Simulation summary

| Compound | Space group | System | Method | Result | experiment |
|---|---|---|---|---|---|
| monoclinic Ni4ZnO5 | C2/m, #12 | - | r2SCAN+U | ΔH_f -1.30 eV/atom | - |
| Nd4CuTe3 | Pm-3m | - | r²SCAN | mean atomic volume 31.1 Å^3/atom | - |
| orthorhombic SnCu2Tl2Te4 | Fmm2, #42 | - | derived from HSE06, and from the study of doping limits (r2SCAN+rVV10, against HSE06's band edges) | doping-limit window width 0.30 eV | - |
| rhombohedral Bi2Te3 | R-3m | (0001) surface | band alignment in G0W0 (on r2SCAN's bands) | ionisation potential of the most stable crystal face from one-shot GW 5.70 eV; electron affinity from one-shot GW 4.81 eV | Bi2Te3 (R-3m): ionisation energy 5.3 eV (photoemission threshold), electron affinity 5.2 eV |
| Fe7Rh | Im-3m | (110) surface | r²SCAN | surface energy per unit area 2.43 J m⁻² | - |
| chalcopyrite CdSiAs2 | - | temperature: 300, doping: 18 | r²SCAN | maximum p-type power factor along the best axis at room temperature (τ = 10 fs) 12.7 μW/(cm K²); thermoelectric power factor (PF) anisotropy ratio, best/worst axis, with hole doping optimised for the best axis (T = 300 K) 1.0 | - |
| orthorhombic Cd2Ag3Ba | Cmmm, #65 | - | r²SCAN | volumetric mass density 7.86 g cm⁻³; energy relative to competing phases 0 meV/atom; cohesive energy 2.36 eV/atom; density of states at the Fermi level 0.40 per eV per atom | - |
| tetragonal ZnMgSi2As4 | I-4, #82 | - | HSEsol | magnetic moment per atom 0.00 Bohr magnetons per atom | - |